Simulation summary

HSE gives a titanium interstitial (Ti_i) in zinc-blende ZnSe (remark: a lower state may be missing; less sure for a partly filled d or f shell; a charge may not be stable; the host's gap may be too narrow; this method missed its lab check) a charge-state transition level (3+/2+) referenced to the VBM of 0.13 eV and a charge-state transition level (3+/2+) under the CBM of 2.29 eV.
ωB97M(2)//PBE0-D3(BJ) predicts that the gas-phase reaction AlHEt2 → AlHEt + Et (remark: not checked against measurements) has a bond dissociation enthalpy (BDE) at 298 K of 325.2 kJ/mol.
HSE06+rVV10 on r2SCAN+rVV10 geometries gives one Al atom on free-standing monolayer 1T-PtSe2 with one Pt vacancy (where it lands from above, in a periodic sheet of 47 atoms) an ε_HOMO relative to E_vac on the atom's side of -5.16 eV and a LUMO level, with the atom-side vacuum level as zero of -4.52 eV.
DD-PBE0 gives nitrogen incorporated in place of oxygen in an amorphous oxide of In, Ga and Zn in the atomic ratio 2:2:1 (O site, pre-defect bonds 1.82/1.86 Å to Ga and 1.95 Å to Zn, E_F = E_C, vs. ½N2 and ½O2) (remark: a learned potential made the glass; not checked against measurements, and a related check on crystals missed; one site in one model) a formation energy at charge +1 of 5.85 eV and a formation energy at charge -1 of 3.99 eV.
scalar-relativistic LDA gives a pair of neutral Ge and Cs atoms in vacuum (zero of energy at infinitely separated atoms, lowest electronic state obtained) (remark: not checked against measurements) an interaction potential at an internuclear distance of 0.3 Å of 10299.7 eV, an interaction potential at an internuclear distance of 0.35 Å of 6977.7 eV, an interaction potential at an internuclear distance of 0.4 Å of 4869.3 eV, an interaction potential at an internuclear distance of 0.45 Å of 3421.5 eV, an interaction potential at an internuclear distance of 0.5 Å of 2477.5 eV and an interaction potential at an internuclear distance of 0.6 Å of 1400.7 eV.
PBE0-D3(BJ)/SMD//B3LYP-D4 with no outer waters predicts that the aqueous complexation reaction [TiO(H2O)5]2+ + C4H6O6 = [TiO(C4H6O6)(H2O)4]2+ + H2O (ligand, in any protonation state: L-tartrate) (remark: not checked against measurements, and ωB97M-V/SMD's mean absolute error on binding constants is 8.1 log units) has a decadic logarithm of K_eq at 25 °C of -2.1.
optB88-vdW//rev-vdW-DF2 gives SiN(CH3)2* → N(CH3)2* + Si* on Mo(110) (remark: the same calculation in rev-vdW-DF2 missed its lab check) an activation energy (E_a) relative to the adsorbed reactant state of 0.53 eV.
HSE06 on r2SCAN geometries gives an O atom (bonded to 1 In, 1 Ga and 1 Zn at 1.81 to 2.16 Å) in low-density amorphous InGaZnO4 (5.53 g/cm³) (defect-free, melt-quenched sample 1) (remark: such values missed their lab check; a learned potential made the glass; the sign means little, as η is near 1) a nuclear quadrupole coupling constant C_Q of ¹⁷O of -3.54 MHz.
LDA gives polar orthorhombic (Pca2_1) Hf0.5Zr0.5O2, Al on 3.12% of cation sites, Ga on 3.12% of cation sites, compensating O vacancies on 1.56% of O sites (zero stress, single Hf15Zr15AlGaO63 SQS, homogeneous polarization switching via the tetragonal phase) (remark: the same calculation in r2SCAN+rVV10 missed its lab check; the tetragonal structure is distorted; real films switch at far lower fields) an intrinsic coercive field from max. dE/dP along the path, forward switching of 8.3 MV/cm and an E_c (intrinsic, max. path slope, backward) of 5.2 MV/cm.
HSE06 ΔSCF on r2SCAN geometries gives interstitial N in beta-Ga2O3 (C2/m) (charge +3, atom: N with 3 O at 1.39 to 1.44 Å and 2 Ga at 2.29 to 2.30 Å, part of the defect) (remark: such values missed their lab check; metastable, as the same atoms form a lower defect) a N 1s BE shift referenced to the nitrogen-on-oxygen defect with charge -1 of 9.41 eV.
a collision-limit estimate on CCSD(T)//PBE0-D3(BJ) gives the gas-phase reaction IrF4 → IrF3 + F (remark: not checked against measurements; the program warned about an electronic state) a log10 k_∞ (s⁻¹), upper bound, 200 °C of -23.5, a log10 k_∞ (s⁻¹), upper bound, 300 °C of -16.3 and a log10 k_∞ (s⁻¹), upper bound, 400 °C of -11.3.
r²SCAN gives an O atom (bonded to 2 In and 1 Zn; to 2 In and 2 Zn without the defect; 2.22 Å from the defect) at an O vacancy (charge +2; the missing O was bonded to 3 In and 1 Zn; nearest metals In at 2.0 Å, In at 2.2 Å, In at 2.6 Å, Zn at 2.8 Å and Zn at 2.9 Å) in amorphous In-Zn oxide (In:Zn = 1:3) (remark: not checked against measurements; a learned potential made the glass; includes a lasting rearrangement of the glass; without the cell's charged background, about 0.2 eV higher per unit of positive charge; with the core hole its sign may differ) an initial-state contribution to the O 1s binding energy shift from the average over O atoms in the defect-free film of 0.00 eV and a ΔE_B(O 1s, initial state) with respect to the same site in the defect-free cell of -0.17 eV.
RPBE gives W_4 on β-Mo2N-structured tetragonal W2N(001), bare surface (lowest-energy geometry found, no chemical reaction with the support) (remark: the same calculation in r2SCAN+rVV10 missed its lab check; rests on an intact structure that is metastable against reacting with the surface; the surface is metastable, as it has a lower form) a cluster binding energy per atom vs. separated adatoms on the surface (positive = bound) of 0.74 eV, a binding energy of one atom to the rest of the adsorbed cluster, relative to an isolated adatom (positive if bound) of 1.23 eV, an E_form per atom (vs. bulk metal) of 1.75 eV, a mean adsorption energy per atom relative to free atoms (positive = exothermic) of 5.90 eV and an E_2 + E_2 − E_N (adsorbed clusters, N the total number of atoms) of 2.24 eV.
GGA-PBEsol gives the band of the skeletal bend at S bonded to C and two Hf (mixed with the skeletal bend at Hf bonded to six O and S; skeletal bend at CH2 bonded to C and S; one mode per cell) at the reacting site after the step OH* + EtSH → SEt* + H2O on hydroxylated (-111) surface of monoclinic HfO2 with 2.3 terminal OH/nm² and 2.3 bridging OH/nm² (lateral cell size 1.3 nm²) (remark: not checked against measurements; the product may have lower forms) an integrated IR absorption intensity per cell, polarised along the surface normal of 0.6 km/mol.
DD-RSH-CAM gives a substitutional lanthanum impurity at the cerium site (La_Ce) in cubic ceric oxide (remark: less sure for a partly filled d or f shell; r2SCAN misplaces the host's 4f levels; this method missed its lab check) a charge-state transition level (3+/2+) referenced to the VBM of 1.06 eV, a charge-state transition level (3+/2+) under the CBM of 4.07 eV, a charge-state transition level (2+/+) referenced to the VBM of 1.32 eV, a charge-state transition level (2+/+) under the CBM of 3.81 eV, a charge-state transition level (+/−) referenced to the VBM of 1.50 eV and a charge-state transition level (+/−) under the CBM of 3.64 eV.
r2SCAN+rVV10//rev-vdW-DF2 predicts that cyclo[C(CH2)CHCHCHCH] adsorbed on Pt(111) (remark: the same calculation in rev-vdW-DF2 missed its lab check) has an E_ad (negative = bound) of -3.96 eV and a formation energy relative to CH4(g) and H2(g) of 4.87 eV.